Computed values

Calculations on a Ge-on-Sn substitution in tetragonal AgGaSn2 (P4/mmm) (25% Ge) with PBEsol+SOC yield a density of states within about 0.4 eV of the Fermi energy of 0.360 states/eV per atom. Calculations on tetragonal AuAgIn (I4mm) with DFT (LDA) (remark: doubtful: it includes the strain energy of another functional's geometry) yield an enthalpy of formation of -0.10 eV per atom. With SevenNet-l3i5 (machine-learned potential), we obtain for a Sr-on-Ba substitution in monoclinic Ba2Mg6In (C2/m) (1 in 8) a substitution energy E_sub of 0.07 eV. Calculations on a neutral Se vacancy in a sheet of La2SeSTe4 (32-atom cell, from the pure elements) with r²SCAN+SOC (remark: doubtful: it includes the strain energy of another functional's geometry) yield an energy of formation of 4.15 eV.